Calculated properties

1. reaction MoH2Cp2* → MoH2(cyclo[CCHCHCHCH])(Cp)* + H* on Mo(110) precovered with 4.6 NH per nm², surface cell area 1.75 nm²: RPBE//rev-vdW-DF2 (remark: an adsorbate's ring lies on the surface, and has nearly left its metal; the barrier may be too high, as the path starts above the reactants' lowest state) reaction barrier measured from the adsorbed reactant 1.34 eV
2. SiH3SiH2 adsorbate on the silicon-terminated (10-12) face of NbSi2 already covered by 13.7 additional silicon atoms per square nanometer, surface cell area 1.53 nm²: optB88-vdW//rev-vdW-DF2 (remark: the same calculation in rev-vdW-DF2 missed its lab check on clean surfaces; the layer has a lower arrangement that the search missed) E_form using SiH4 gas and H2 gas as references -0.89 eV
3. otherwise H-covered Si(110), band of the Si-H stretch of SiH3 bonded to Ge (one mode per cell) at the reacting site after the step Si2H6(g) → SiH3* + SiH3* (at two bonded surface atoms (bare Si and bare Ge)), 1.3 nm² cell: rev-vdW-DF2 (remark: the product may have lower forms) harmonic vibrational frequency 2178 cm⁻¹
4. ferroelectric orthorhombic hafnium(IV) oxide, Al atom occupying a Hf lattice site paired with an Y atom occupying a Hf lattice site, ground-state structure at each charge state q: HSE (remark: not checked against measurements) ΔE^f (q = 0, hydrostatic, ΔV/V0 = -1.5%) 134 meV, ΔE^f (q = 0, hydrostatic, ΔV/V0 = +1.5%) -142 meV, strain-induced shift in formation energy under -2% in-plane biaxial strain on (001), charge state q = 0 113 meV, strain-induced shift in formation energy under +2% in-plane biaxial strain on (001), charge state q = 0 -221 meV, ΔE^f (q = 0, σ ∥ [100], ε = -1%) -10 meV, ΔE^f (q = 0, σ ∥ [100], ε = +1%) -3 meV
5. the aqueous cleavage of the Si-O bond of Si(NH2)(OH)2-OSiH3 (a cluster model of silicon oxynitride) by H3PO4 with H3O⁺, 3 further explicit waters, etchant at 1 mol/L, its parts already together, an alternative to the lowest path found, associative path: ωB97M-V/C-PCM//B3LYP-D4 (remark: this method missed its lab check) overall free-energy barrier ΔG‡ (25 °C, largest climb from the reactants or any earlier minimum) 55.4 kJ/mol
6. hexagonal La2O3 [P-3m1], F on O's site next to Si on La's site, charge +2, at a 6-fold site of O, Cs symmetry, local vibrational mode: the 3rd highest of 4, mostly of atoms other than the defect's Si and F: r²SCAN (remark: its lab check passed, but had no case like this) harmonic frequency 795 cm⁻¹, ω_harm (70-site cell, 1 k-point) 797 cm⁻¹, harmonic vibrational frequency with silicon-30 substituted for the defect's silicon-28 atom 794 cm⁻¹, harmonic vibrational frequency with ¹⁸O substituted for ¹⁶O at an O site 1.68 Å from the defect Si atom 784 cm⁻¹
7. gaseous FeO(OH), name: hydroxooxoiron: binary-encounter-Bethe (BEB) theory on G0W0 levels//ωB97X-D3(BJ) (remark: not checked against measurements; a ground state's spin is unsure) total electron impact ionisation cross-section at 100 eV 7.41 Å², total electron impact ionisation cross-section at 200 eV 6.59 Å², total electron impact ionisation cross-section at 500 eV 4.31 Å², total electron impact ionisation cross-section at 1000 eV 2.74 Å²
8. α-cristobalite SiO2(101) with 4.9 single silanols per nm², reaction O-SiI3* + H2O → O-SiI2(OH)* + HI (co-reactant's ligand exchange; following O-H* + SiI4 → O-SiI3* + HI; the grafted Si is bonded to one O of the surface), 1.63 nm² cell: transition-state theory on HSE06-D3(BJ)//r²SCAN+rVV10 with a ωB97M-V cluster correction (remark: r2SCAN+rVV10 missed its lab check on barriers) log10(kf/s⁻¹) at 300 °C starting from the adsorbed pre-reaction complex 4.0, log10(kf/s⁻¹) at 400 °C starting from the adsorbed pre-reaction complex 5.1